formula; symmetry; system; functional; result
zirconium monosilicide; Pnma; -; r²SCAN; "interband ε2 (3 eV) 14; interband ε2 (5 eV) 11"
ZnS; P3m1; -; r²SCAN; "mean Bader charge (Zn) 0.97 e; mean Bader charge (S) -0.97 e"
Ir2InAl; P4/mmm; -; r²SCAN; "absorption of a small sphere in water (400 to 700 nm) 17 μm²/μm³; absorption of a small sphere in water (700 to 1350 nm) 8.1 μm²/μm³"
Rh3Zn7; C2/m; -; r²SCAN; "absorption of a small sphere in water (400 to 700 nm) 20 μm²/μm³; absorption of a small sphere in water (700 to 1350 nm) 5.8 μm²/μm³"
Sc4SiCSb; Cmcm; -; r²SCAN; "states at the Fermi level per eV per atom of its element (Sc 3d) 1.08; states at the Fermi level per eV per atom of its element (Si 3p) 0.094; states at the Fermi level per eV per atom of its element (C 2p) 0.049; states at the Fermi level per eV per atom of its element (Sb 5s) 0.007; states at the Fermi level per eV per atom of its element (Sb 5p) 0.048"
AgPd2Cr; P4/mmm; -; r²SCAN; "permittivity at 633 nm (ε1) -7.3; permittivity at 633 nm (ε2) 15"
Ba3AgBi2O9; P-3m1; -; r²SCAN; "absorption of a small sphere in water (400 to 700 nm) 25 μm²/μm³; absorption of a small sphere in water (700 to 1350 nm) 18 μm²/μm³"
Sn8GaLa2; P4/mmm; Mössbauer signal from 119Sn nuclei; r²SCAN; mean isomer shift against CaSnO3 or SnO2 2.56 mm/s
K2UZrS4; P2/m; -; r²SCAN; sizes of spin moments (with spin-orbit coupling, U) 2.19 μB
SrY2PtO6; P21/c; -; r²SCAN; "mean Bader basin volume (Sr) 16.4 Å³; mean Bader basin volume (Y) 13.1 Å³; mean Bader basin volume (Pt) 12.8 Å³; mean Bader basin volume (O) 13.7 Å³"
C7H4FeN2O6; Pna21; -; r2SCAN+rVV10; "Neel temperature 8.7 K; mean field temperature 52 K; Curie Weiss temperature -52 K; magnon bandwidth 6.8 meV; fastest magnon speed 4.5 km/s; slowest magnon speed 0.29 km/s"
RhKP4O12; C2/m; -; r²SCAN; distance to the next valence band 0.00 eV
Ga4InAu3La2; P-4m2; -; r²SCAN; "absorption of a small sphere in water (400 to 700 nm) 16 μm²/μm³; absorption of a small sphere in water (700 to 1350 nm) 6.6 μm²/μm³"
C15H18Cl2O; C2; -; r2SCAN + SOC; r2SCAN gap with the coupling 4.28 eV
CuRh2Ca3; P4/mmm; -; r²SCAN; "permittivity at 633 nm (ε1) -11; permittivity at 633 nm (ε2) 12"
AgCu6Pt5; Cmmm; -; r²SCAN; "states at the Fermi level per eV per atom of its element (Pt 5d) 0.58; states at the Fermi level per eV per atom of its element (Cu 3d) 0.26; states at the Fermi level per eV per atom of its element (Ag 4d) 0.092"
Rb3Cs2IO6; C2/m; -; r²SCAN; "elastic constant (C11) 67.5 GPa; elastic constant (C12) 31.4 GPa; elastic constant (C13) 23.2 GPa; elastic constant (C22) 67.0 GPa; elastic constant (C23) 13.2 GPa; elastic constant (C33) 80.3 GPa"
VLiCs2I6; C2/m; -; r2SCAN+U+rVV10 shifted to the HSE06 gap; "refractive index at 589 nm (at 6° from b) 2.37; refractive index at 589 nm (at 35° from c) 2.43; refractive index at 589 nm (at 36° from a) 2.59"
ReH7C2O5; P-1; -; HSE06; computed band gap 4.77 eV
La2Ba2Sb2O; I4/mmm; -; r2SCAN+rVV10; "wavelength (dip in reflectance) 400 nm; reflectance (dip in reflectance) 31 %"
La6As3PSe2; C2/m; -; r2SCAN+rVV10; energy of formation -2.03 eV/atom
GeTa3P6O24; R3; -; r²SCAN; "electrons per atom (filled shells, P 3p) 1.0; band centre from the valence band top (filled shells, P 3p) -9.48 eV; electrons per atom (filled shells, O 2p) 4.7; band centre from the valence band top (filled shells, O 2p) -6.96 eV"
FeY2C; Immm; -; r2SCAN+rVV10; bulk modulus 69 GPa
TaTiCAs; P-3m1; -; r²SCAN; states at the Fermi level 0.18 per eV per atom
GaCuRuSc; F-43m; -; r²SCAN; "nearest neighbours (Ru–Ga) 2.67 Å; nearest neighbours (Sc–Cu) 2.67 Å; nearest neighbours (Sc–Ru) 2.67 Å"
Bi3EuO4Cl4; Pmm2; -; r2SCAN+rVV10; "nearest neighbours (Bi–O) 2.26 Å; nearest neighbours (Eu–O) 2.36 Å; nearest neighbours (Eu–Cl) 2.92 Å; nearest neighbours (Bi–Cl) 3.08 Å"
ZrScN; P3m1; -; r²SCAN; "nearest neighbours (Sc–N) 2.22 Å; nearest neighbours (Zr–N) 2.27 Å"
lutetium oxychloride; R-3m; -; r2SCAN+rVV10; "electron density of states mass 4.1 m_e; effective density of conduction states at 300 K 2.1e+20 per cm³; distance to the next conduction band 1.55 eV; hole mass 2.4 m_e; hole density of states mass 3.1 m_e; effective density of valence states at 300 K 1.4e+20 per cm³"
InTlK2Cl4; P2/m; -; r2SCAN+rVV10; "mean Bader charge (K) 0.85 e; mean Bader charge (Tl) 0.72 e; mean Bader charge (In) 0.78 e; mean Bader charge (Cl) -0.80 e"
AlAg2F5; Cmcm; -; r²SCAN; "mean Bader basin volume (Ag) 18.7 Å³; mean Bader basin volume (Al) 3.0 Å³; mean Bader basin volume (F) 12.4 Å³"
Ba2ZnSe3; Pnma; -; HSE06; computed band gap 2.62 eV
TaCu2KS4; Ama2; -; r²SCAN; band centre from the valence band top (filled shells, S 3p) -3.18 eV